Calculated properties

α-germanium, Cr interstitial, net charge: +1, number of unpaired electrons: 5 by HSE06 => radial distance R of the 4 nearest Ge atoms from Cr 2.58 Å, Cr–Ge stretching force constant for the 4 nearest Ge neighbors 3.9 eV/Å², Cr–Ge distance (5th to 10th nearest Ge atoms) 2.87 Å, bond-stretching force constant k between Cr and its 5th through 10th closest Ge atoms 1.2 eV/Å²